DFT results

compound & symmetry & functional & non-polar reference's energy above the crystal [meV/atom] \\
\hline
Ag2SnTeSe2 & Cmc2_1 & r2SCAN+rVV10 & 110 \\
CdZnTeSe & P3m1 & r2SCAN+rVV10 & 218 \\